DFT results

HSE06 run on bixbyite In₂O₃, Fe-for-In substitution, charge +2, spin 3/2, on the In site with 6 O at a mean 2.18 Å, about S6 symmetry, nucleus: In with 6 O at 2.13 to 2.23 Å, 6.35 Å from the atom with the most spin, mean of 6 alike (remark: the isotropic part lacks core polarization) finished: principal ¹¹⁵In hyperfine value (smallest in size) = 0.91 MHz, principal ¹¹⁵In hyperfine value (middle in size) = 0.95 MHz, principal ¹¹⁵In hyperfine value (largest in size) = 1.15 MHz
HSE06 run on InGaZnO₄ [P2/m, No. 10], Cr-for-Ga substitution, Ga and Zn ordered in rows, charge +1, spin 1, about Cs symmetry, nucleus: In with 6 O at 2.16 to 2.27 Å, 3.61 Å from the atom with the most spin (remark: the isotropic part lacks core polarization) finished: principal ¹¹⁵In hyperfine value (smallest in size) = 12.8 MHz, principal ¹¹⁵In hyperfine value (middle in size) = 13.0 MHz, principal ¹¹⁵In hyperfine value (largest in size) = 16.7 MHz